## Ni₆GeB₂ [Immm]
r2SCAN results
number of 2p electrons per boron atom in filled states: 2.8
DOS-weighted average of E − EF over occupied B 2p states: -5.46 eV

## RbCmSe4 [P4/nbm]
r²SCAN+rVV10 shifted to the HSE06 gap results
refractive index perpendicular to the c axis at 589 nm: 3.12
refractive index at 589 nm for light polarized along c: 2.37

## Ba2Fe2O5 [C2/c]
r²SCAN+U results
EFG Vzz (Ba): 11.8 ×10²¹ V/m²
EFG asymmetry parameter η at the Ba site: 0.87
magnitude of e²qQ/h at the Ba site: 67.1 MHz
maximum barium nuclear quadrupole resonance (NQR) frequency: 37.6 MHz
EFG Vzz (Fe): -8.53 ×10²¹ V/m²
EFG asymmetry parameter η at the Fe site: 0.17

## Sr5ZrTi4O15 [R-3m]
r2SCAN results
ΔE_hull: 15 meV atom⁻¹
cohesive energy per atom: 6.51 eV per atom
density: 5.16 g/cm3

## RbTlS2 [I4/mcm]
r²SCAN+rVV10 results
EFG Vzz (S): -13.7 ×10²¹ V/m²
EFG asymmetry parameter η at the S site: 0.46
magnitude of e²qQ/h at the S site: 23.0 MHz
maximum sulfur nuclear quadrupole resonance (NQR) frequency: 11.9 MHz

## CrAuAl₂ [P4/mmm]
r2SCAN results
resistivity–mean free path product along the worst axis: 23.7 ×10⁻¹⁶ Ω m²

## C₃₄H₂₈O₁₆ [P1̄]
r²SCAN+rVV10 results
mean Bader basin volume V_Bader of C: 8.3 Å³
mean Bader basin volume V_Bader of H: 6.5 Å³
mean Bader basin volume V_Bader of O: 15.4 Å³

## Na₂HfBr₆ [P3̄1m]
r²SCAN+rVV10 results
ΔE_hull: 0.0 meV atom⁻¹
cohesive energy per atom: 3.67 eV per atom
density: 4.29 g/cm3
formation energy per atom including spin-orbit coupling: -1.683 eV per atom

## Y₃FeGa₃Ge₂ [P6̄2m]
r2SCAN results
d ln M/d ln V: 1.19
modulus of hydrostatic compression: 85.2 GPa

## LiSrScBr₆ [P3̄1c]
r²SCAN+rVV10 results
EFG asymmetry parameter η at the Sc site: 0.00
magnitude of e²qQ/h at the Sc site: 0.446 MHz
maximum scandium nuclear quadrupole resonance (NQR) frequency: 0.095 MHz
EFG Vzz (Br): 12.3 ×10²¹ V/m²
EFG asymmetry parameter η at the Br site: 0.71
magnitude of e²qQ/h at the Br site: 91.9 MHz

## K₂YPuS₄ [P2/m]
HSE06 results
theoretical minimum direct band gap: 2.06 eV

## Sc₆NiGe₂ [P6̄2m]
r2SCAN results
Sc–Ni nearest-neighbor distance: 2.65 Å
Sc–Ge nearest-neighbor distance: 2.84 Å

## La2NiSb [Pnma]
r²SCAN+rVV10 results
remark: metallic, and in good metals electrons carry most of the heat
Pugh's ratio B/G: 1.90
vl: 3.79 km s⁻¹
vt: 2.11 km s⁻¹
vm: 2.35 km s⁻¹
ΘD: 231 K
minimum lattice thermal conductivity κ_min: 0.49 W/(m K)

## A-site-ordered perovskite PrCu₃Mn₄O₁₂
r²SCAN+U results
EFG Vzz (Pr): 0.00 ×10²¹ V/m²
EFG Vzz (Cu): -10.2 ×10²¹ V/m²
EFG asymmetry parameter η at the Cu site: 0.17
magnitude of e²qQ/h at the Cu site: 54.3 MHz
maximum copper nuclear quadrupole resonance (NQR) frequency: 27.3 MHz
EFG Vzz (Mn): -0.87 ×10²¹ V/m²

## K₂Pd(SO₄)₂ [P1̄]
r2SCAN results
mean Bader basin volume V_Bader of K: 20.2 Å³
mean Bader basin volume V_Bader of Pd: 20.2 Å³
mean Bader basin volume V_Bader of S: 3.6 Å³
mean Bader basin volume V_Bader of O: 16.5 Å³

## Pd₂Pt₂Au₃ [C2/m]
r2SCAN results
electronic density of states at the Fermi level N(EF): 0.92 per eV per atom